Relaxed structures from a DFT study of a Mo vacancy near the interface of amorphous HfO2 on monolayer MoS2

They can include metastable forms and reference structures, such as a clean host or a free molecule. Learned potentials proposed many of the starting structures, and made any amorphous part.

A periodic cell (H8Hf46Mo15O96S32, charge -2), relaxed in HSE06+D3(BJ):
197
Lattice="12.6898 0 0 0 10.9897 0 0 0 19.6023" pbc="T T T"
S 7.839 1.604 1.525
S 12.6 4.247 1.543
S 1.431 6.972 1.534
S 10.969 7.022 1.5
S 7.788 7.09 1.51
S 3.001 9.65 1.521
S 9.361 9.841 1.515
S 12.554 9.78 1.498
S 11.025 1.552 1.559
S 4.711 1.656 1.612
S 3.077 4.297 1.577
S 6.258 4.334 1.561
S 9.45 4.293 1.558
S 4.611 7.029 1.572
S 6.101 9.897 1.592
S 1.829 1.327 2.121
Mo 9.381 6.157 3.048
Mo 1.385 8.799 3.047
Mo 7.755 8.921 3.039
Mo 10.962 8.866 3.019
Mo 12.501 0.54 3.115
Mo 9.396 0.67 3.062
Mo 6.24 0.786 3.099
Mo 7.853 3.418 3.078
Mo 11.024 3.37 3.112
Mo 1.505 3.475 3.137
Mo 4.677 3.478 3.13
Mo 3.042 6.107 3.104
Mo 12.535 6.084 3.067
Mo 6.254 6.163 3.076
Mo 4.521 8.835 3.09
S 1.842 1.333 4.149
S 9.364 9.783 4.53
S 7.862 1.607 4.627
S 9.422 4.338 4.612
S 6.298 4.37 4.631
S 1.414 7 4.609
S 4.645 7.026 4.621
S 7.81 7.114 4.592
S 10.944 7.054 4.564
S 2.985 9.656 4.593
S 12.54 9.703 4.596
S 6.138 9.862 4.584
S 10.965 1.52 4.654
S 4.782 1.673 4.671
S 3.09 4.329 4.691
S 12.572 4.304 4.661
H 8.979 10.106 6.638
H 11.402 7.399 6.75
H 8.937 3.37 7.126
O 2.345 1.916 7.163
O 11.843 10.647 7.302
O 11.97 2.57 7.415
H 6.266 5.411 7.39
O 12.142 7.477 7.364
O 9.09 10.734 7.358
Hf 10.654 1.171 7.502
O 1.541 4.717 7.626
O 6.677 6.267 7.569
O 3.587 6.593 7.639
O 5.275 3.853 7.806
O 4.241 9.761 7.846
O 8.88 2.798 7.905
O 1.84 9.733 7.987
Hf 3.024 0.47 8.299
O 5.096 1.058 8.274
Hf 0.991 2.808 8.324
Hf 3.544 4.711 8.251
O 10.957 4.98 8.37
Hf 12.595 9.249 8.398
O 7.496 8.948 8.501
Hf 6.523 2.556 8.646
Hf 0.049 5.782 8.566
Hf 3.189 8.188 8.634
Hf 5.916 10.193 8.84
O 1.241 7.465 9.088
O 7.435 0.638 9.247
O 1.004 1.084 9.317
Hf 7.141 7.023 9.265
O 10.376 0.698 9.419
O 10.649 8.805 9.415
Hf 9.049 10.024 9.392
O 2.923 3.159 9.547
O 9.036 6.38 9.451
O 7.429 4.327 9.576
Hf 9.556 4.36 9.608
O 5.233 8.035 9.579
O 0.528 4.212 9.907
O 3.638 5.502 10.156
O 3.11 0.123 10.32
O 0.383 9.661 10.36
O 5.903 2.489 10.524
O 12.146 6.503 10.451
O 11.053 3.154 10.596
O 3.004 8.243 10.764
O 5.739 10.524 10.778
Hf 10.165 7.307 10.936
O 8.4 8.495 10.859
O 8.503 2.591 11.038
O 6.432 6.169 11.079
Hf 1.123 0.468 11.192
Hf 0.824 7.898 11.181
Hf 10.256 1.517 11.312
Hf 4.557 6.918 11.294
O 8.823 10.882 11.31
Hf 7.053 1.018 11.427
Hf 2.881 3.943 11.425
O 10.213 5.301 11.381
Hf 6.792 4.107 11.558
Hf 12.15 4.631 11.631
Hf 3.988 10.139 11.85
O 1.462 5.378 11.969
O 1.753 2.248 12.091
O 11.594 8.21 12.128
O 11.998 0.718 12.189
O 4.825 4.199 12.266
O 5.173 8.548 12.481
O 2.029 10.187 12.49
Hf 8.226 9.254 12.767
O 6.811 2.383 13.046
O 8.149 4.63 13.034
O 9.242 7.353 12.994
O 1.475 7.833 13.036
O 4.512 0.553 13.059
O 3.719 6.495 13.142
O 7.096 10.831 13.183
O 9.773 1.645 13.298
O 12.28 3.543 13.363
O 9.92 9.787 13.52
O 2.739 3.98 13.668
O 12.161 6.112 13.669
Hf 1.746 6.023 13.99
Hf 11.15 0.314 14.134
Hf 1.284 2.553 14.138
Hf 11.019 7.904 14.059
O 5.99 5.909 14.175
Hf 8.504 2.972 14.284
Hf 4.994 7.701 14.329
Hf 4.598 4.431 14.432
Hf 8.025 6.241 14.399
O 7.151 8.265 14.385
Hf 1.574 9.399 14.39
Hf 5.868 0.837 14.46
O 12.225 9.547 14.523
O 1.661 0.486 14.66
O 3.526 9.048 14.848
O 4.75 2.458 15.114
O 9.977 6.139 15.137
Hf 11.539 4.738 15.185
O 12.411 1.717 15.336
O 0.906 4.509 15.322
O 10.159 3.231 15.445
O 1.298 7.487 15.378
O 7.502 1.737 15.534
O 7.786 4.492 15.505
O 3.397 5.78 15.464
O 5.678 10.252 15.689
O 10.166 0.483 15.806
O 9.933 8.658 15.875
O 2.221 2.54 16.092
O 5.212 7.752 16.342
O 11.961 6.459 16.468
O 7.822 6.886 16.471
O 5.256 4.467 16.562
Hf 7.041 8.838 16.617
O 1.619 9.625 16.639
Hf 1.257 0.667 16.707
Hf 3.876 9.458 16.863
Hf 11.2 2.025 17.037
Hf 4.201 2.412 17.081
Hf 10.155 7.074 17.123
O 8.06 10.468 17.134
O 11.811 4.006 17.151
O 3.314 0.482 17.273
Hf 1.194 3.925 17.296
Hf 7.18 5.016 17.334
Hf 0.805 7.671 17.259
O 12.051 0.076 17.39
Hf 3.772 5.928 17.443
Hf 10.239 10.139 17.365
Hf 7.714 1.488 17.512
O 1.607 5.861 17.836
O 3.022 7.849 17.762
O 5.774 1.556 17.865
O 11.593 8.425 17.915
O 0.536 2.146 18.011
O 3.215 3.944 18.019
O 7.834 3.377 18.091
O 9.725 1.196 18.176
O 9.126 5.627 18.222
O 5.63 9.287 18.158
O 8.947 8.478 18.259
O 5.629 5.993 18.496
H 9.479 4.911 18.758
H 5.816 9.929 18.851
H 5.736 6.605 19.23
H 8.815 8.315 19.196

A periodic cell (H8Hf46Mo15O96S32, charge -3, net moment 1 μB), relaxed in HSE06+D3(BJ):
197
Lattice="12.6898 0 0 0 10.9897 0 0 0 19.6023" pbc="T T T"
S 7.857 1.604 1.512
S 11.047 1.576 1.537
S 9.479 4.304 1.547
S 12.619 4.265 1.526
S 1.483 6.978 1.53
S 11.011 7.035 1.49
S 7.829 7.086 1.502
S 3.05 9.688 1.516
S 12.617 9.799 1.503
S 9.418 9.851 1.503
S 4.719 1.64 1.608
S 3.111 4.281 1.587
S 6.288 4.327 1.553
S 4.649 7.035 1.567
S 6.167 9.884 1.572
S 1.834 1.352 2.112
Mo 9.43 0.689 3.049
Mo 9.421 6.165 3.04
Mo 1.459 8.805 3.041
Mo 7.811 8.92 3.026
Mo 11.015 8.877 3.009
Mo 12.507 0.585 3.11
Mo 6.288 0.745 3.089
Mo 7.882 3.422 3.067
Mo 11.046 3.386 3.104
Mo 1.491 3.487 3.132
Mo 4.727 3.454 3.125
Mo 3.085 6.104 3.098
Mo 12.571 6.096 3.058
Mo 6.289 6.159 3.07
Mo 4.609 8.848 3.078
S 1.853 1.35 4.137
S 9.417 9.796 4.516
S 7.883 1.607 4.615
S 9.447 4.347 4.605
S 6.332 4.363 4.625
S 1.465 7.006 4.598
S 4.684 7.035 4.611
S 7.851 7.113 4.581
S 10.986 7.07 4.553
S 3.035 9.683 4.587
S 12.602 9.72 4.576
S 6.204 9.847 4.58
S 10.978 1.541 4.66
S 4.795 1.65 4.661
S 3.126 4.314 4.678
S 12.586 4.325 4.665
H 8.974 10.103 6.619
H 11.47 7.401 6.678
H 8.902 3.366 7.116
O 2.337 1.922 7.181
O 11.839 10.652 7.314
O 11.95 2.571 7.449
H 6.26 5.422 7.355
O 12.149 7.476 7.364
O 9.082 10.715 7.356
Hf 10.639 1.169 7.468
O 1.527 4.714 7.636
O 6.665 6.27 7.574
O 3.581 6.588 7.646
O 5.267 3.85 7.813
O 8.853 2.807 7.906
O 4.233 9.757 7.858
O 1.833 9.729 7.999
Hf 3.532 4.705 8.239
Hf 3.017 0.467 8.298
O 5.087 1.056 8.282
Hf 0.98 2.805 8.335
O 10.951 4.977 8.384
Hf 12.589 9.248 8.396
O 7.486 8.942 8.511
Hf 6.516 2.555 8.639
Hf 0.041 5.784 8.565
Hf 3.182 8.183 8.637
Hf 5.909 10.191 8.841
O 1.236 7.457 9.1
O 7.426 0.634 9.247
O 0.997 1.081 9.326
Hf 7.129 7.017 9.268
O 10.351 0.708 9.403
O 10.643 8.804 9.42
Hf 9.043 10.024 9.384
O 9.027 6.378 9.454
O 2.919 3.16 9.552
O 7.416 4.333 9.583
Hf 9.543 4.356 9.61
O 5.222 8.027 9.587
O 0.531 4.213 9.924
O 3.622 5.505 10.153
O 3.104 0.123 10.323
O 0.376 9.657 10.365
O 5.899 2.485 10.523
O 12.132 6.503 10.452
O 11.046 3.156 10.601
O 2.996 8.244 10.772
O 5.733 10.521 10.78
Hf 10.154 7.307 10.938
O 8.392 8.493 10.864
O 8.496 2.59 11.033
O 6.422 6.168 11.088
Hf 1.116 0.464 11.196
Hf 0.815 7.893 11.186
Hf 10.248 1.513 11.3
Hf 4.545 6.911 11.299
O 8.814 10.88 11.308
Hf 7.046 1.016 11.426
Hf 2.858 3.952 11.419
O 10.2 5.301 11.386
Hf 6.777 4.104 11.559
Hf 12.137 4.635 11.633
Hf 3.981 10.135 11.85
O 1.446 5.395 11.975
O 1.741 2.248 12.095
O 11.584 8.207 12.132
O 11.986 0.716 12.184
O 4.807 4.202 12.261
O 5.164 8.545 12.483
O 2.024 10.188 12.497
Hf 8.213 9.251 12.769
O 6.801 2.381 13.045
O 8.136 4.627 13.036
O 9.232 7.351 12.999
O 1.464 7.837 13.044
O 4.505 0.542 13.066
O 3.706 6.497 13.147
O 7.089 10.832 13.186
O 9.761 1.646 13.291
O 12.271 3.548 13.365
O 9.908 9.786 13.519
O 2.721 3.986 13.668
O 12.148 6.116 13.678
Hf 1.731 6.028 13.998
Hf 11.137 0.317 14.132
Hf 1.271 2.556 14.141
Hf 11.006 7.905 14.066
O 5.977 5.909 14.173
Hf 8.491 2.969 14.288
Hf 4.984 7.704 14.335
Hf 4.582 4.435 14.433
Hf 8.012 6.238 14.402
O 7.141 8.261 14.386
Hf 1.563 9.401 14.398
Hf 5.86 0.833 14.469
O 12.214 9.551 14.52
O 1.649 0.488 14.661
O 3.513 9.045 14.859
O 4.734 2.456 15.106
O 9.964 6.138 15.142
Hf 11.526 4.739 15.192
O 12.397 1.719 15.333
O 0.893 4.513 15.328
O 10.148 3.231 15.442
O 1.277 7.49 15.386
O 7.493 1.734 15.539
O 7.772 4.49 15.505
O 3.382 5.784 15.467
O 5.666 10.244 15.693
O 10.157 0.481 15.804
O 9.923 8.654 15.875
O 2.204 2.543 16.091
O 5.201 7.746 16.344
O 11.946 6.457 16.48
O 7.81 6.881 16.47
O 5.242 4.467 16.55
Hf 7.03 8.831 16.638
O 1.604 9.627 16.644
Hf 1.244 0.669 16.709
Hf 3.867 9.46 16.877
Hf 11.187 2.022 17.04
Hf 4.185 2.416 17.078
Hf 10.139 7.074 17.131
O 8.053 10.468 17.115
O 11.797 4.003 17.152
O 3.3 0.484 17.264
Hf 1.179 3.928 17.305
Hf 7.169 5.013 17.341
Hf 0.791 7.674 17.271
O 12.039 0.075 17.384
Hf 3.759 5.929 17.448
Hf 10.224 10.14 17.371
Hf 7.697 1.48 17.527
O 5.756 1.558 17.845
O 1.592 5.864 17.835
O 3.006 7.848 17.756
O 11.571 8.431 17.915
O 0.52 2.145 18.007
O 3.201 3.948 18.012
O 7.83 3.371 18.076
O 9.714 1.187 18.17
O 9.11 5.626 18.223
O 5.618 9.284 18.16
O 8.915 8.479 18.252
O 5.615 5.978 18.492
H 9.453 4.951 18.817
H 5.797 9.828 18.939
H 8.782 8.317 19.192
H 5.682 6.489 19.308

A periodic cell (H8Hf46Mo15O96S32, charge -3, net moment 1 μB), relaxed in HSE06+D3(BJ):
197
Lattice="12.6898 0 0 0 10.9897 0 0 0 19.6023" pbc="T T T"
S 7.754 1.483 1.522
S 10.899 1.522 1.544
S 6.191 4.199 1.549
S 9.362 4.234 1.53
S 12.5 4.21 1.544
S 1.446 6.853 1.52
S 7.762 6.976 1.508
S 10.956 6.975 1.492
S 3.026 9.567 1.501
S 9.382 9.75 1.507
S 12.638 9.759 1.528
S 1.313 1.513 1.575
S 3.012 4.095 1.605
S 4.587 6.904 1.571
S 6.151 9.747 1.564
S 4.583 1.452 1.656
Mo 9.355 6.077 3.042
Mo 1.524 8.69 3.031
Mo 7.777 8.808 3.036
Mo 10.992 8.815 3.008
Mo 6.198 0.583 3.103
Mo 9.336 0.578 3.053
Mo 12.485 0.637 3.075
Mo 1.35 3.282 3.124
Mo 4.665 3.251 3.129
Mo 7.789 3.32 3.066
Mo 10.906 3.337 3.094
Mo 3.017 5.956 3.092
Mo 6.212 6.031 3.07
Mo 12.511 6.038 3.055
Mo 4.608 8.738 3.077
S 9.389 9.696 4.528
S 12.629 9.708 4.523
S 1.292 1.495 4.61
S 7.789 1.493 4.612
S 10.856 1.489 4.631
S 6.242 4.235 4.627
S 9.337 4.272 4.615
S 12.474 4.262 4.63
S 1.433 6.891 4.599
S 4.616 6.902 4.606
S 7.784 6.996 4.582
S 10.937 7.01 4.553
S 3.004 9.593 4.568
S 6.182 9.705 4.605
S 4.712 1.498 4.684
S 3.022 4.132 4.65
H 8.995 10.107 6.623
H 11.463 7.443 6.68
H 8.909 3.384 7.108
O 2.484 2.085 7.3
O 12.162 7.517 7.344
O 9.099 10.732 7.349
O 11.851 10.671 7.285
O 11.97 2.585 7.437
H 6.256 5.436 7.373
Hf 10.657 1.187 7.46
O 1.529 4.755 7.642
O 6.686 6.279 7.565
O 3.597 6.58 7.68
O 5.285 3.865 7.834
O 4.26 9.784 7.849
O 8.862 2.824 7.897
O 1.858 9.771 7.981
Hf 3.053 0.51 8.307
O 5.123 1.073 8.293
Hf 3.535 4.685 8.268
Hf 0.983 2.849 8.356
O 10.956 5.013 8.353
Hf 12.616 9.286 8.38
O 7.515 8.954 8.506
Hf 6.546 2.574 8.644
Hf 0.046 5.824 8.554
Hf 3.2 8.209 8.617
Hf 5.935 10.201 8.84
O 1.247 7.502 9.083
O 7.453 0.646 9.25
O 1.014 1.1 9.306
Hf 7.154 7.025 9.26
O 10.375 0.729 9.396
O 9.055 6.411 9.446
O 10.67 8.829 9.416
Hf 9.065 10.044 9.381
O 2.909 3.205 9.628
O 7.445 4.366 9.582
Hf 9.569 4.387 9.597
O 5.253 8.058 9.572
O 0.5 4.249 9.896
O 3.672 5.515 10.182
O 3.13 0.168 10.323
O 0.395 9.7 10.353
O 5.926 2.509 10.527
O 12.159 6.537 10.452
O 11.056 3.181 10.596
O 3.018 8.281 10.744
O 5.752 10.54 10.779
Hf 10.18 7.338 10.934
O 8.416 8.518 10.864
O 8.512 2.61 11.027
O 6.444 6.191 11.09
Hf 1.14 0.505 11.187
Hf 0.833 7.942 11.172
Hf 10.266 1.536 11.294
Hf 4.573 6.96 11.279
O 8.838 10.902 11.308
Hf 7.069 1.033 11.426
O 10.222 5.331 11.374
Hf 2.926 3.982 11.473
Hf 6.814 4.125 11.563
Hf 12.158 4.662 11.629
Hf 4.002 10.174 11.853
O 1.47 5.388 11.978
O 1.767 2.273 12.11
O 11.607 8.243 12.129
O 12.009 0.745 12.175
O 4.864 4.188 12.304
O 5.172 8.578 12.49
O 2.038 10.214 12.483
Hf 8.237 9.271 12.769
O 8.169 4.646 13.037
O 9.256 7.374 12.997
O 1.495 7.859 13.025
O 4.527 0.583 13.063
O 6.838 2.393 13.051
O 3.73 6.506 13.116
O 7.106 10.847 13.184
O 9.784 1.669 13.286
O 12.288 3.573 13.363
O 9.931 9.808 13.517
O 2.757 4.005 13.697
O 12.17 6.142 13.661
Hf 1.761 6.054 13.988
Hf 11.159 0.341 14.123
Hf 1.291 2.579 14.141
Hf 11.031 7.928 14.063
O 6.003 5.929 14.173
Hf 8.514 2.986 14.292
Hf 4.992 7.71 14.33
Hf 4.62 4.449 14.45
Hf 8.035 6.262 14.399
O 7.157 8.282 14.382
Hf 1.586 9.426 14.386
Hf 5.887 0.859 14.468
O 12.238 9.574 14.516
O 1.672 0.511 14.659
O 3.537 9.074 14.848
O 4.761 2.471 15.125
O 9.983 6.156 15.136
Hf 11.549 4.766 15.175
O 12.414 1.738 15.319
O 0.917 4.545 15.322
O 10.173 3.255 15.436
O 1.309 7.518 15.37
O 7.789 4.51 15.503
O 3.427 5.84 15.452
O 7.511 1.758 15.551
O 5.687 10.278 15.695
O 10.172 0.506 15.791
O 9.938 8.677 15.867
O 2.222 2.567 16.094
O 5.223 7.774 16.338
O 11.969 6.506 16.442
O 7.832 6.903 16.466
O 5.265 4.495 16.553
Hf 7.05 8.854 16.627
O 1.624 9.651 16.633
Hf 1.258 0.693 16.705
Hf 3.887 9.489 16.865
Hf 11.204 2.055 17.024
Hf 4.199 2.435 17.09
O 11.808 4.05 17.138
Hf 10.162 7.097 17.123
O 8.068 10.493 17.117
O 3.317 0.508 17.265
Hf 1.194 3.958 17.295
Hf 7.194 5.036 17.338
Hf 0.81 7.706 17.254
O 12.055 0.094 17.368
Hf 3.783 5.964 17.442
Hf 10.242 10.167 17.355
Hf 7.711 1.502 17.539
O 1.608 5.898 17.821
O 3.028 7.879 17.752
O 5.771 1.593 17.876
O 11.591 8.45 17.912
O 0.504 2.18 17.966
O 3.217 3.985 18.002
O 7.852 3.395 18.083
O 5.636 9.308 18.15
O 9.734 1.213 18.161
O 9.139 5.643 18.213
O 8.935 8.499 18.241
O 5.643 6.005 18.486
H 9.484 4.951 18.785
H 5.815 9.854 18.925
H 8.82 8.382 19.189
H 5.718 6.505 19.307

A periodic cell (H8Hf46Mo15O96S32, charge -4), relaxed in HSE06+D3(BJ):
197
Lattice="12.6898 0 0 0 10.9897 0 0 0 19.6023" pbc="T T T"
S 7.755 1.51 1.497
S 6.18 4.22 1.532
S 12.473 4.22 1.538
S 9.352 4.251 1.525
S 1.403 6.88 1.509
S 4.547 6.903 1.546
S 7.736 6.996 1.492
S 10.924 6.985 1.488
S 2.996 9.583 1.483
S 9.346 9.77 1.497
S 12.576 9.767 1.514
S 1.311 1.514 1.606
S 4.604 1.503 1.627
S 10.9 1.529 1.551
S 2.978 4.098 1.597
S 6.1 9.775 1.553
Mo 9.315 0.603 3.046
Mo 6.185 6.048 3.05
Mo 12.481 6.047 3.049
Mo 9.325 6.094 3.036
Mo 1.445 8.723 3.018
Mo 4.545 8.738 3.048
Mo 7.733 8.827 3.018
Mo 10.951 8.827 3.003
Mo 6.197 0.626 3.077
Mo 12.461 0.608 3.089
Mo 1.312 3.283 3.118
Mo 4.651 3.286 3.109
Mo 7.776 3.34 3.053
Mo 10.889 3.351 3.096
Mo 2.98 5.966 3.074
S 10.905 7.021 4.549
S 2.982 9.627 4.521
S 9.339 9.713 4.516
S 12.575 9.698 4.534
S 1.282 1.502 4.604
S 7.774 1.519 4.604
S 10.839 1.493 4.635
S 2.999 4.142 4.634
S 6.223 4.261 4.61
S 9.313 4.288 4.61
S 12.451 4.278 4.632
S 1.401 6.916 4.581
S 4.579 6.911 4.582
S 7.746 7.021 4.565
S 6.126 9.733 4.569
S 4.71 1.531 4.652
H 11.51 7.44 6.637
H 8.991 10.11 6.603
H 8.889 3.38 7.099
O 2.506 2.096 7.32
H 6.266 5.45 7.33
O 12.168 7.514 7.346
O 11.87 10.68 7.305
Hf 10.66 1.184 7.424
O 9.112 10.711 7.35
O 11.964 2.587 7.471
O 1.532 4.749 7.65
O 6.694 6.28 7.572
O 3.609 6.566 7.693
O 5.294 3.854 7.843
O 8.849 2.831 7.898
O 4.268 9.775 7.856
O 1.867 9.763 7.99
Hf 3.062 0.504 8.304
O 5.132 1.066 8.299
Hf 3.54 4.669 8.262
Hf 0.989 2.845 8.361
O 10.96 5.01 8.361
Hf 12.625 9.279 8.378
Hf 0.05 5.821 8.548
O 7.522 8.945 8.515
Hf 6.557 2.569 8.642
Hf 3.208 8.199 8.619
Hf 5.945 10.194 8.84
O 1.257 7.491 9.089
O 7.46 0.638 9.252
O 1.03 1.095 9.311
Hf 7.161 7.015 9.265
O 10.366 0.736 9.382
O 10.681 8.827 9.424
Hf 9.076 10.042 9.375
O 9.062 6.407 9.451
O 2.916 3.204 9.641
O 7.449 4.369 9.592
Hf 9.574 4.38 9.597
O 5.261 8.05 9.579
O 0.507 4.245 9.902
O 3.683 5.509 10.186
O 3.143 0.162 10.324
O 0.409 9.691 10.356
O 5.938 2.503 10.53
O 12.165 6.533 10.451
O 11.062 3.179 10.601
O 3.026 8.276 10.748
O 5.764 10.533 10.783
Hf 10.188 7.335 10.937
O 8.426 8.512 10.87
O 8.519 2.604 11.025
O 6.453 6.188 11.102
Hf 1.153 0.498 11.189
Hf 0.842 7.932 11.175
Hf 10.274 1.527 11.283
Hf 4.581 6.954 11.282
O 8.846 10.896 11.309
Hf 7.078 1.027 11.428
O 10.23 5.327 11.378
Hf 2.933 3.985 11.478
Hf 6.822 4.118 11.568
Hf 12.165 4.66 11.629
Hf 4.014 10.17 11.856
O 1.476 5.393 11.982
O 1.778 2.267 12.116
O 11.618 8.235 12.133
O 12.017 0.741 12.167
O 4.872 4.181 12.31
O 5.179 8.574 12.495
O 2.053 10.214 12.49
Hf 8.246 9.265 12.773
O 8.179 4.639 13.042
O 9.268 7.369 13.003
O 1.506 7.859 13.031
O 4.545 0.575 13.067
O 6.85 2.386 13.055
O 3.738 6.501 13.12
O 7.119 10.842 13.191
O 9.793 1.667 13.281
O 12.301 3.574 13.365
O 9.941 9.804 13.516
O 2.763 4.006 13.702
O 12.182 6.143 13.672
Hf 1.768 6.053 13.996
Hf 11.168 0.341 14.12
Hf 1.3 2.577 14.146
Hf 11.04 7.926 14.07
O 6.012 5.924 14.174
Hf 8.523 2.979 14.3
Hf 5.003 7.706 14.337
Hf 8.045 6.257 14.404
O 7.166 8.273 14.382
Hf 1.597 9.423 14.394
Hf 5.901 0.852 14.48
Hf 4.628 4.447 14.457
O 12.249 9.575 14.511
O 1.684 0.508 14.663
O 3.547 9.068 14.858
O 4.768 2.465 15.125
O 9.994 6.151 15.142
Hf 11.559 4.764 15.184
O 12.422 1.736 15.316
O 0.927 4.543 15.33
O 10.185 3.251 15.435
O 1.31 7.517 15.378
O 7.799 4.506 15.506
O 3.436 5.841 15.456
O 7.523 1.752 15.561
O 5.696 10.268 15.702
O 10.185 0.5 15.787
O 9.956 8.668 15.866
O 2.228 2.565 16.097
O 5.234 7.765 16.34
O 5.275 4.491 16.549
O 11.979 6.496 16.46
O 7.844 6.897 16.468
Hf 7.06 8.845 16.648
O 1.632 9.647 16.639
Hf 1.269 0.689 16.709
Hf 3.902 9.486 16.88
Hf 11.214 2.048 17.028
Hf 4.207 2.431 17.093
O 11.818 4.042 17.14
Hf 10.172 7.093 17.134
O 8.085 10.489 17.096
O 3.326 0.505 17.261
Hf 1.202 3.954 17.306
Hf 7.207 5.03 17.348
Hf 0.821 7.702 17.269
O 12.065 0.089 17.36
Hf 10.252 10.163 17.358
Hf 3.795 5.961 17.451
Hf 7.717 1.488 17.56
O 3.037 7.873 17.747
O 1.62 5.894 17.819
O 5.776 1.589 17.864
O 11.596 8.45 17.912
O 0.511 2.172 17.964
O 3.227 3.984 17.999
O 7.868 3.384 18.07
O 9.746 1.199 18.157
O 9.147 5.639 18.215
O 8.934 8.498 18.236
O 5.648 9.309 18.153
O 5.658 6.002 18.483
H 9.475 4.988 18.846
H 5.807 9.736 19.011
H 8.826 8.406 19.189
H 5.707 6.429 19.348
